Simulation summary

polar o-HfO2 with 9.38% of the cations replaced by Zn and 4.69% of the O sites left vacant as compensation, zero pressure, one Hf29Zn3O61 SQS by DFT-LDA (remark: not checked against measurements) → average high-frequency dielectric constant ε∞ 5.07
amorphous HfO2 and amorphous SiO2 between TiN(001) electrodes with 1.7 more O per nm², O atom (bonded to 1 Si at 1.59 Å and 1 Ti at 1.85 Å with an angle of 157°; 2.0 Å into the amorphous SiO2 from the electrode's outer plane) in a stack by r²SCAN ΔSCF (remark: atoms' shifts narrowly missed their lab check; one small model of the interface; the shift's zero is unsure by a few tenths of an eV; includes this model's interface dipole) → O 1s core-level shift with respect to the mean binding energy in a-HfO2 3–5.5 Å from the metal -0.79 eV